HSE06 gives O on N's site next to a vacancy of B in BN (F-43m) (charge -1, spin 1/2, about Cs symmetry, nucleus: B with 4 N at 1.47 to 1.59 Å, 3.06 Å from the atom with the most spin, mean of 2 alike) a ¹¹B nuclear quadrupole coupling eQV_zz/h of -1.30 MHz, a nuclear quadrupole coupling asymmetry η of 0.13, a local spin population from Voronoi analysis of -0.002 electrons, a PAW-sphere s spin population of the atom of -0.001 electrons and a p contribution to the site's PAW-sphere spin magnetisation of -0.003 electrons.